First-principles data

1. CoTe (space group P63/mmc): the RPA on formation and cohesion (on r2SCAN's orbitals) (remark: from ferromagnetic hcp Co) formation energy from exact exchange plus RPA correlation (EXX+RPA) 0.03 eV/atom; vs observed: formation enthalpy = -38 kJ/mol (298 K)
2. cubic boron arsenide (space group F-43m, No. 216): the RPA on formation and cohesion (on r2SCAN's orbitals) (remark: from grey As) formation energy from exact exchange plus RPA correlation (EXX+RPA) -0.16 eV/atom
3. LaCuNb2O7 (space group I-4m2, No. 119): the RPA on formation and cohesion (on r2SCAN's orbitals) formation energy from exact exchange plus RPA correlation (EXX+RPA) -2.67 eV/atom
4. Be2GeSiP4 (space group I-4, No. 82): the RPA on formation and cohesion (on r2SCAN's orbitals) formation energy from exact exchange plus RPA correlation (EXX+RPA) -0.44 eV/atom, cohesive energy E_coh from ACFDT-RPA 3.95 eV/atom
5. Heusler Co2VAl: the RPA on formation and cohesion (on r2SCAN's orbitals) (remark: from ferromagnetic hcp Co) formation energy from exact exchange plus RPA correlation (EXX+RPA) -0.363 eV/atom
6. ScRh2Si2 (space group I4/mmm, No. 139): the RPA on formation and cohesion (on r2SCAN's orbitals) formation energy from exact exchange plus RPA correlation (EXX+RPA) -0.98 eV/atom, cohesive energy E_coh from ACFDT-RPA 5.81 eV/atom
7. Zr2ZnC (space group Cmcm, No. 63): the RPA on formation and cohesion (on r2SCAN's orbitals) (remark: from hcp Zr) formation energy from exact exchange plus RPA correlation (EXX+RPA) -0.675 eV/atom
8. HfTiC2 (space group R-3m, No. 166): the RPA on formation and cohesion (on r2SCAN's orbitals) (remark: from hcp Ti) formation energy from exact exchange plus RPA correlation (EXX+RPA) -0.95 eV/atom
9. TiV2 (space group P-3m1, No. 164): the RPA on formation and cohesion (on r2SCAN's orbitals) (remark: from hcp Ti) formation energy from exact exchange plus RPA correlation (EXX+RPA) 0.16 eV/atom
10. AgPtO2 (space group P2/m, No. 10): the RPA on formation and cohesion (on r2SCAN's orbitals) formation energy from exact exchange plus RPA correlation (EXX+RPA) -0.39 eV/atom, cohesive energy E_coh from ACFDT-RPA 3.70 eV/atom
11. K2MgH4 (space group I4/mmm, No. 139): the RPA on formation and cohesion (on r2SCAN's orbitals) formation energy from exact exchange plus RPA correlation (EXX+RPA) -0.36 eV/atom
12. TiTa3C4 (space group Pm-3m, No. 221): the RPA on formation and cohesion (on r2SCAN's orbitals) (remark: from hcp Ti) formation energy from exact exchange plus RPA correlation (EXX+RPA) -0.823 eV/atom